{"formula": "bare (110) face of copper", "case": "aniline adsorbed, 1.08 nm² cell", "xc": "r2SCAN+rVV10", "shortest distance from the molecule's N to the surface's Cu [Å]": 2.13, "shortest distance from the molecule's C to the surface's Cu [Å]": 2.24, "sum of the Bader net atomic charges over the adsorbed molecule [e]": -0.05}